Calculated properties

Formula; System; Method; Remark; Shortest distance from Al to F [Å]; Mean change in the bond vectors far from the dopants [Å]
a free-standing (-111) film of 6 cation layers cut from monoclinic (P21/c) ZrO2; bare, doped with 1 Al for Zr and 1 F for O per 44 Å² cell, dopants in the second cation layer; r2SCAN+rVV10; not checked against measurements; 2.32; 0.02